{"compound": "Cu5O4", "space_group": "P4/mbm, no. 127", "method": "r2SCAN+U", "computed smallest valence-to-conduction band separation at the same k-point [eV]": 1.12}
{"compound": "KGaSe2", "space_group": "I-4m2, no. 119", "system": "(211) surface plane", "method": "r2SCAN+rVV10", "γ_surf [J/m²]": 0.5}
{"compound": "MgCo3Zn2", "space_group": "P6/mmm", "method": "r2SCAN meta-GGA", "V/N [Å³/atom]": 13}
{"compound": "FeNi2Si3", "space_group": "Pnma, no. 62", "method": "r2SCAN meta-GGA", "incompressibility [GPa]": 177}